compound & space group & functional & second-largest principal plasma energy ħω_p as a fraction of the largest & solar absorptance α$_s$ (flat surface) [%] & luminous transmittance in daylight (10 nm film) [%] & −Re(ε)/Im(ε) at a wavelength of 633 nm & optical reflectance for 633 nm light [%] & reflectance difference between polarizations at 633 nm [points] \\
\hline
Ag$_3$In$_8$Ga & I4/mmm & r²SCAN & 1 & 19 & 16 & 1.38 & 83 & 1 \\